DFT results

ωB97M(2)//PBE0-D3(BJ) run on gas-phase reaction TaF5 + H2O → TaF4(OH) + HF (remark: not checked against measurements) finished: reaction enthalpy at 298 K = 23.7 kJ mol⁻¹
RPBE run on asymmetric Σ3 [1-10] tilt boundary with (55-1) and (117) boundary planes in RuAl with the CsCl structure (remark: not checked against measurements) finished: interfacial work of separation = 3.10 J m⁻²
CCSD(T)//ωB97X-D3(BJ) run on the gas-phase dissociative ionization e⁻ + MgMe(NH2) → MgMe + NH2⁺ + 2 e⁻ (remark: not checked against measurements) finished: 0 K thermochemical threshold energy = 14.79 eV
HSE06 (partly with r2SCAN force constants) + T-matrix and Boltzmann transport run on alpha-Al2O3 in R-3c, Ba on Al's site, charge -1, Ba relaxed off the site, no free-carrier scattering, 1e20 defects/cm³ (remark: the same calculation in r2SCAN missed its lab check on dopants that give free carriers) finished: avg. phonon-defect scattering rate (ΔM only, f = 2 THz) = 1.8 ns⁻¹, avg. phonon-defect scattering rate (ΔM only, f = 3 THz) = 19 ns⁻¹, avg. phonon-defect scattering rate (ΔM only, f = 4 THz) = 220 ns⁻¹, avg. phonon-defect scattering rate (ΔM only, f = 6 THz) = 120 ns⁻¹, avg. phonon-defect scattering rate (ΔM only, f = 8 THz) = 73 ns⁻¹, avg. phonon-defect scattering rate (ΔM only, f = 12 THz) = 42 ns⁻¹
PBEsol ΔSCF on r2SCAN+rVV10 geometries run on TiN(111), with a full layer of O in the places of the next N, surface O atom (bonded to 3 Ti; level with the surface's top heavy atom; one of 12 alike) (remark: its lab check passed, but had no case like this; an idealized termination) finished: Fermi-referenced O 1s XPS binding energy calibrated to a single measured peak = 530.07 eV
CCSD(T)//ωB97X-D3(BJ) run on gas-phase oxidative-addition pathway from RhCl(PF3) + SiH2Cl2 to RhH(SiHCl2)Cl(PF3) (remark: the same calculation in ωB97M-V missed its lab check on transition metals' reaction enthalpies) finished: enthalpy of reaction at 298 K = -208.3 kJ mol⁻¹
r2SCAN+rVV10 run on Pt adatom on a free-standing 1T-ZrS2 monolayer containing a single top-layer S vacancy, adsorbed state reached from the upper face, periodic substrate layer of 47 atoms finished: absolute HOMO level on the vacuum scale, atom side = -6.76 eV, LUMO energy referenced to vacuum at the atom-bearing face = -5.11 eV
DFT (r2SCAN) run on a-InGaZnO4 cooled at a rate of 3 × 10¹² K/s, O atom (bonded to 3 In and 1 Ga; 3.02 Å from the defect) at interstitial H (charge -1; as a hydroxyl; nearest metals In at 2.5 Å, In at 2.5 Å, In at 2.7 Å, Zn at 2.8 Å and Zn at 2.8 Å) (remark: not checked against measurements; a learned potential made the glass; it may ionize in a larger cell; metals trap two of the electrons, and in HSE06 such forms are almost never as stable as charge +1; includes a lasting rearrangement of the glass; without the cell's charged background, about 0.2 eV higher per unit of positive charge; with the core hole its sign may differ) finished: initial-state O 1s binding energy relative to the average for oxygen in the defect-free film = 0.27 eV, O 1s binding energy shift in the initial-state approximation, relative to the same atom without the defect = -0.12 eV